Computed values

Compound	Symmetry	Functional	Bulk modulus [GPa]
K₂BeSiS₄	P2/c	r2SCAN	21
Ba₃GeI₂	C2/m	r2SCAN	20
caesium chromate (Cs₂CrO₄)	Cmc2₁	r2SCAN	22
Pa₂GeO₆	P1̄	r2SCAN	55
RbTi₅O₈	Cm	r2SCAN	105
MoIrPt₇	Fmm2	LDA	315
Sr₄CaMgAl₄N₈	C2	r2SCAN	108
In₂AlN₃	Cc	r2SCAN+rVV10	164